Simulation summary

* K2Na3TlO4 (Pmc2_1, #26): a search for other structures (r²SCAN, from learned potentials' guesses) height above the crystal of the lowest other structure that a search finds -5 meV per atom